First-principles data

BaSr<sub>3</sub>O<sub>8</sub> [Pmm2, orthorhombic] / GGA-PBEsol / average distance from Ba to its 8 nearest neighbors: 2.616 angstrom